DFT results

LaZrGe in #139, neutral vacant Ge site, calculated in a cell of 30 atoms / r²SCAN / mean outward relaxation of the nearest neighbours around the defect: 0.049 Å / maximum host-atom displacement: 0.069 Å
Co7Ni5 in Pmm2, neutral Co vacancy (site 1 of 5), 36-atom cell / GGA-PBEsol / mean outward relaxation of the nearest neighbours around the defect: -0.019 Å / maximum host-atom displacement: 0.033 Å
Ti₂MoAu in #123, neutral vacant Au site, calculated in a cell of 32 atoms / r²SCAN / mean outward relaxation of the nearest neighbours around the defect: -0.031 Å / maximum host-atom displacement: 0.055 Å
Mg₅Au₆Ga in #12, neutral Ga antisite on the Mg site (next to 8 Au), calculated in a cell of 24 atoms / r²SCAN / mean outward relaxation of the nearest neighbours around the defect: -0.057 Å / maximum host-atom displacement: 0.157 Å